DFT results

[r²SCAN molecular dynamics] disilicon dinitride oxide (Si2N2O), O primary knock-on atom (PKA), sinoite structure, axes c < b < a, bonded to 2 Si, 200-atom cell at 0 K, kicked about 3° off the line of one of its bonds, towards that neighbour, 3° from pointing at a bonded neighbour, 84° from the c axis, on a line that passes 0.1 Å from the Si atom 1.6 Å ahead (remark: this method missed its lab check in oxides; the pseudopotentials are a few % off in the closest collision; a lower window of damage may have been missed; from the kinematics of one head-on collision with a free atom): threshold Xe ion energy for any lasting displacement damage = 127 eV, knock-on threshold Eth (incident electron energy, any stable defect) = 281 keV
[r²SCAN molecular dynamics] GaP (F-43m), recoiling Ga atom, bonded to 4 P, 144-atom cell at 0 K, kicked about 3° off [-1-1-1], 68° from pointing at a bonded neighbour, on a line that passes 2.1 Å from the P atom 4.0 Å ahead (remark: not checked against measurements; from the kinematics of one head-on collision with a free atom): threshold Xe ion energy for any lasting displacement damage = 10.5 eV, knock-on threshold Eth (incident electron energy, any stable defect) = 244 keV
[r²SCAN molecular dynamics] indium phosphide (InP) (F-43m, no. 216), P primary knock-on atom (PKA), bonded to 4 In, 144-atom cell at 0 K, kicked about 3° off [-1-1-1], 3° from pointing at a bonded neighbour, on a line that passes 0.1 Å from the In atom 2.5 Å ahead (remark: not checked against measurements; may be off, as a trajectory didn't conserve energy well; from the kinematics of one head-on collision with a free atom): threshold Xe ion energy for any lasting displacement damage = 26.5 eV, knock-on threshold Eth (incident electron energy, any stable defect) = 194 keV
[r²SCAN molecular dynamics] SiC (P63mc), recoiling Si atom, 4H polytype, on one of the polytype's inequivalent sites, bonded to 4 C, 192-atom cell at 0 K, kicked about 3° off [0001], 3° from pointing at a bonded neighbour, on a line that passes 0.1 Å from the C atom 1.9 Å ahead (remark: not checked against measurements; from the kinematics of one head-on collision with a free atom): threshold Xe ion energy for any lasting displacement damage = 102 eV, knock-on threshold Eth (incident electron energy, any stable defect) = 505 keV
[r²SCAN molecular dynamics] silica (SiO2), Si primary knock-on atom (PKA), α-quartz structure, bonded to 4 O, 180-atom cell at 0 K, kicked along [0.27 -1 0.73 -0.64], 49° from pointing at a bonded neighbour, on a line that passes 1.2 Å from the O atom 3.3 Å ahead (remark: this method missed its lab check in oxides; from the kinematics of one head-on collision with a free atom): threshold Xe ion energy for any lasting displacement damage = 58.9 eV, knock-on threshold Eth (incident electron energy, any stable defect) = 331 keV
[r²SCAN molecular dynamics] tungsten diselenide (WSe2), W primary knock-on atom (PKA), 2H polytype, bonded to 6 Se, 150-atom cell at 0 K, at r2SCAN+rVV10's lattice, kicked along [-1 0.5 0.5 0.29], 24° from pointing at a bonded neighbour, on a line that passes 1.0 Å from the Se atom 2.3 Å ahead (remark: not checked against measurements; from the kinematics of one head-on collision with a free atom): threshold Xe ion energy for any lasting displacement damage = 35.2 eV, knock-on threshold Eth (incident electron energy, any stable defect) = 1270 keV
[r²SCAN molecular dynamics] indium gallium arsenide (InGaAs2), Ga primary knock-on atom (PKA), CuAu-ordered zinc blende structure, bonded to 4 As, 144-atom cell at 0 K, kicked along [-0.75 1 0.93], 65° from pointing at a bonded neighbour, on a line that passes 2.0 Å from the In atom 3.6 Å ahead (remark: not checked against measurements; from the kinematics of one head-on collision with a free atom): threshold Xe ion energy for any lasting displacement damage = 8.75 eV, knock-on threshold Eth (incident electron energy, any stable defect) = 209 keV
[r²SCAN molecular dynamics] boron nitride (BN), N primary knock-on atom (PKA), hexagonal BN structure, bonded to 3 B, 192-atom cell at 0 K, at r2SCAN+rVV10's lattice, kicked about 3° off [10-10], 57° from pointing at a bonded neighbour, on a line that passes 0.1 Å from the B atom 2.9 Å ahead (remark: not checked against measurements; from the kinematics of one head-on collision with a free atom): threshold Xe ion energy for any lasting displacement damage = 89.3 eV, knock-on threshold Eth (incident electron energy, any stable defect) = 170 keV